| Formula | Space group | Theory | Result |
|---|---|---|---|
| ThRu3C | Pm-3m | r²SCAN | α_sol (flat surface) 50 %; plasmonic FOM (−Re ε/Im ε) at 633 nm 0.00; R(633 nm) 45 %; visible light transmittance of a film 10 nm thick 27 %; polarization contrast in reflectance at 633 nm 0 points; second-highest principal plasma energy divided by the highest 1 |
| SrPdGe3 | I4mm | r²SCAN | α_sol (flat surface) 41 %; plasmonic FOM (−Re ε/Im ε) at 532 nm 0.00; R(532 nm) 47 %; visible light transmittance of a film 10 nm thick 31 %; polarization contrast in reflectance at 532 nm 4 points |
| B2 YAu | Pm-3m | r²SCAN | α_sol (flat surface) 38 %; plasmonic FOM (−Re ε/Im ε) at 633 nm 0.52; R(633 nm) 48 %; visible light transmittance of a film 10 nm thick 53 %; polarization contrast in reflectance at 633 nm 0 points; second-highest principal plasma energy divided by the highest 1 |
| orthorhombic ordered Ta₀.₄Nb₀.₆ | No. 69 | r²SCAN | α_sol (flat surface) 31 %; plasmonic FOM (−Re ε/Im ε) at 633 nm 0.19; R(633 nm) 50 %; visible light transmittance of a 10 nm thick film 29 % |
| rhombohedral Ni₄P₃S₅ | No. 146 | r²SCAN | α_sol (flat surface) 53 %; visible light transmittance of a film 200 nm thick 0.0 %; R(633 nm) 40 %; plasmonic FOM (−Re ε/Im ε) at 633 nm 0.00; polarization contrast in reflectance at 633 nm 7 points |
| orthorhombic MgPdGa | No. 62 | r²SCAN | α_sol (flat surface) 31 %; plasmonic FOM (−Re ε/Im ε) at 633 nm 0.82; R(633 nm) 71 %; visible light transmittance of a film 10 nm thick 31 %; polarization contrast in reflectance at 633 nm 6 points; second-highest principal plasma energy divided by the highest 0.74 |
| hexagonal ScCuSi | No. 189 | r²SCAN | α_sol (flat surface) 49 %; plasmonic FOM (−Re ε/Im ε) at 633 nm 0.00; R(633 nm) 49 %; polarization contrast in reflectance at 633 nm 0 points; second-highest principal plasma energy divided by the highest 0.64 |
| Ca2Al3Si4 | Cmc21 | r²SCAN | α_sol (flat surface) 34 %; plasmonic FOM (−Re ε/Im ε) at 633 nm 0.15; R(633 nm) 64 %; visible light transmittance of a film 10 nm thick 13 %; polarization contrast in reflectance at 633 nm 11 points; second-highest principal plasma energy divided by the highest 0.87 |
| tetragonal CaNi₂P₂ | No. 139 | r²SCAN | α_sol (flat surface) 50 %; plasmonic FOM (−Re ε/Im ε) at 633 nm 0.00; R(633 nm) 43 %; polarization contrast in reflectance at 633 nm 26 points; second-highest principal plasma energy divided by the highest 0.83; visible light transmittance of a film 10 nm thick 40 % |
| tetragonal Na₂BaMgP | No. 129 | r²SCAN+rVV10 | α_sol (flat surface) 44 %; plasmonic FOM (−Re ε/Im ε) at 633 nm 1.36; R(633 nm) 53 %; visible light transmittance of a film 10 nm thick 78 %; polarization contrast in reflectance at 633 nm 38 points |
| hexagonal ScZnSi | No. 187 | r²SCAN+rVV10 | α_sol (flat surface) 50 %; plasmonic FOM (−Re ε/Im ε) at 633 nm 0.00; R(633 nm) 51 %; visible light transmittance of a film 10 nm thick 26 %; polarization contrast in reflectance at 633 nm 17 points |
| rhombohedral Li₂Mg₂In | No. 166 | r²SCAN | α_sol (flat surface) 35 %; plasmonic FOM (−Re ε/Im ε) at 250 nm 2.84; R(250 nm) 78 %; visible light transmittance of a film 10 nm thick 11 % |
| orthorhombic ScIrSb | No. 62 | r²SCAN | α_sol (flat surface) 50 %; plasmonic FOM (−Re ε/Im ε) at 633 nm 0.00; R(633 nm) 39 % |
| hexagonal CaGeB | No. 187 | r²SCAN | α_sol (flat surface) 60 %; plasmonic FOM (−Re ε/Im ε) at 555 nm 0.00; R(555 nm) 23 %; visible light transmittance of a film 10 nm thick 66 %; polarization contrast in reflectance at 555 nm 1 points; second-highest principal plasma energy divided by the highest 1 |
| orthorhombic SrPdTl₂ | No. 63 | r²SCAN+rVV10 | α_sol (flat surface) 37 %; plasmonic FOM (−Re ε/Im ε) at 633 nm 0.18; R(633 nm) 55 %; visible light transmittance of a film 10 nm thick 28 %; polarization contrast in reflectance at 633 nm 8 points |
| orthorhombic Ca₂Pt₂Cd | No. 71 | r²SCAN+rVV10 | α_sol (flat surface) 45 %; second-highest principal plasma energy divided by the highest 0.90; volume-normalized absorption cross-section of a small spherical particle in water, averaged over λ = 400–700 nm 20.8 μm² per μm³ |
| cubic ScNi₂In | No. 225 | r²SCAN | α_sol (flat surface) 42 %; plasmonic FOM (−Re ε/Im ε) at 800 nm 0.45; R(800 nm) 59 %; visible light transmittance of a film 10 nm thick 35 % |
| orthorhombic SrMg₂Hg | No. 63 | r²SCAN | α_sol (flat surface) 33 %; plasmonic FOM (−Re ε/Im ε) at 300 nm 1.15; R(300 nm) 58 %; visible light transmittance of a film 10 nm thick 22 % |
| tetragonal Ca₂Mg₂Hg | No. 139 | r²SCAN | α_sol (flat surface) 20 %; plasmonic FOM (−Re ε/Im ε) at 532 nm 2.43; R(532 nm) 80 %; visible light transmittance of a film 10 nm thick 51 %; polarization contrast in reflectance at 532 nm 22 points |
| cubic MgPd₄Ga₃ | No. 229 | r²SCAN | α_sol (flat surface) 27 %; plasmonic FOM (−Re ε/Im ε) at 633 nm 1.49; R(633 nm) 68 %; visible light transmittance of a film 10 nm thick 52 %; polarization contrast in reflectance at 633 nm 0 points |
| C15 LuRh2 | Fd-3m | r²SCAN | α_sol (flat surface) 33 %; plasmonic FOM (−Re ε/Im ε) at 633 nm 0.52; R(633 nm) 68 %; visible light transmittance of a film 10 nm thick 19 % |
| tetragonal AcBiTe₄ | No. 129 | r²SCAN+rVV10 | α_sol (flat surface) 37 %; plasmonic FOM (−Re ε/Im ε) at 633 nm 0.47; R(633 nm) 60 % |
| NaSrHg2 | P4/nmm | r²SCAN | α_sol (flat surface) 27 %; plasmonic FOM (−Re ε/Im ε) at 800 nm 2.82; R(800 nm) 85 %; visible light transmittance of a film 10 nm thick 61 %; polarization contrast in reflectance at 800 nm 10 points; second-highest principal plasma energy divided by the highest 1 |
| orthorhombic CuBi | No. 51 | r²SCAN | α_sol (flat surface) 38 %; plasmonic FOM (−Re ε/Im ε) at 1550 nm 0.44; R(1550 nm) 69 %; polarization contrast in reflectance at 1550 nm 25 points; second-highest principal plasma energy divided by the highest 0.87 |